vitreous Zr2Al2O7, reaction Zr-O + H2 → Zr-H + H-O of one molecule with one Zr-O bond, at a 2.16 Å Zr–O bond taken as representative, attacked Zr coordinated to 6 O, leaving O to 1 Al and 2 Zr at angles of 117° and 125° to the bond, IS with the molecule adjacent by r2SCAN+rVV10 (remark: a learned potential made the glass) -> distance between the attacked Zr and the leaving O 2.17 Å, internuclear distance r between the target zirconium and the molecule's hydrogen atom that attacks it 2.30 Å, distance between the attacking H of the molecule and the transferred H 0.75 Å, distance d(O–H) between the leaving and transferred atoms 3.31 Å
vitreous ZrSiO4, reaction Zr-O + NH3 → Zr-NH2 + H-O of one molecule with one Zr-O bond, at a 2.24 Å Zr–O bond taken as representative, attacked Zr coordinated to 6 O, leaving O to 1 Si and 2 Zr at angles of 106° and 129° to the bond, FS by r2SCAN+rVV10 (remark: a learned potential made the glass; other bonds change too; the attacked bond doesn't fully break) -> distance between the attacked Zr and the leaving O 2.49 Å, d(Zr–N) between the attacked atom and the N from the molecule 2.32 Å, separation of the migrating hydrogen from the molecule-derived nitrogen 3.33 Å, distance d(O–H) between the leaving and transferred atoms 1.01 Å